{"formula": "triclinic Ag7CuF12", "sg": "#2", "xc": "r2SCAN+U", "mean Bader charge (Ag) [e]": 0.99, "mean Bader charge (Cu) [e]": 1.42, "mean Bader charge (F) [e]": -0.69}
{"formula": "tetragonal ordered BeTe0.5S0.5", "sg": "#122", "xc": "DFT-r2SCAN", "shear modulus [GPa]": 54.3, "Young's modulus [GPa]": 131, "Poisson ratio": 0.21, "density [g/cm³]": 4.06, "hydrostatic bulk modulus [GPa]": 75.0, "universal anisotropy index": 0.35}
{"formula": "monoclinic K2YSbSe4", "sg": "#10", "xc": "r2SCAN+rVV10", "calculated least direct gap with spin-orbit coupling [eV]": 1.64}
{"formula": "Ca2IrSn2", "sg": "C2/m", "xc": "DFT-r2SCAN", "resistivity times mean free path along worst axis [×10⁻¹⁶ Ω m²]": 39.5}
{"formula": "La2IrPd3Al4", "sg": "P-4m2", "case": "193Ir Mössbauer spectrum", "xc": "DFT-r2SCAN", "isomer shift against Ir metal (Ir) [mm/s]": 0.78}
{"formula": "monoclinic Ca2NiNb2O8", "sg": "#15", "xc": "r2SCAN+U", "mean spins with what they induce (Ni) [μB]": 2}
{"formula": "monoclinic MgNb2V2O8", "sg": "#5", "xc": "r2SCAN+U", "volume [Å³ per atom]": 13}
{"formula": "tetragonal Zr2Pd2InBi", "sg": "#122", "xc": "DFT-r2SCAN", "elastic constant (C11) [GPa]": 180, "elastic constant (C12) [GPa]": 88.2, "elastic constant (C13) [GPa]": 87.1, "elastic constant (C33) [GPa]": 175, "elastic constant (C44) [GPa]": 58.4, "elastic constant (C66) [GPa]": 57.9}
{"formula": "rhombohedral SrLa2HfO6", "sg": "#146", "xc": "DFT-r2SCAN", "formation energy [eV per atom]": -3.6}
{"formula": "Ca4YSe5", "sg": "I4/mmm", "xc": "r2SCAN+rVV10", "formation energy [eV per atom]": -2.3}
{"formula": "cubic ZrPdCuGa", "sg": "#216", "xc": "DFT-r2SCAN", "plasma frequency [eV]": 3.90, "rms Fermi velocity [×10⁵ m/s]": 5.19, "resistivity times mean free path [×10⁻¹⁶ Ω m²]": 17.3}
{"formula": "monoclinic Ca2LuNbO6", "sg": "#14", "xc": "DFT-r2SCAN", "field gradient Vzz (Ca) [×10²¹ V/m²]": -2.56, "field gradient's asymmetry (Ca)": 0.48, "quadrupole coupling size (Ca) [MHz]": 2.52, "highest NQR line (Ca) [MHz]": 0.528, "field gradient Vzz (Lu) [×10²¹ V/m²]": 5.48, "field gradient's asymmetry (Lu)": 0.66}
{"formula": "trigonal Gd2PuO6", "sg": "#164", "xc": "r2SCAN shifted to the HSE06 gap", "refractive index at long wavelengths": 2.48, "electronic permittivity": 6.13, "refractive index at 589 nm": 2.82, "birefringence at long wavelengths": 0.173, "birefringence at 589 nm": 0.313, "onset of direct absorption at 1 per μm [eV]": 2.26}
{"formula": "tetragonal Sr2ZnIrO6", "sg": "#87", "xc": "DFT-r2SCAN", "quadrupole coupling size (Zn) [MHz]": 4.71, "highest NQR line (Zn) [MHz]": 1.41}
{"formula": "3R-TaS2", "sg": "#160", "xc": "DFT-HSE06", "electron effective mass [electron masses]": 1.80}
{"formula": "monoclinic Ti2FeP", "sg": "#11", "xc": "DFT-r2SCAN", "states at the Fermi level [per eV per atom]": 0.56}